Simulation summary

With DFT (r2SCAN), we obtain for ZrRhAs (P63mc) a volume per atom of 18.3 Å3/atom.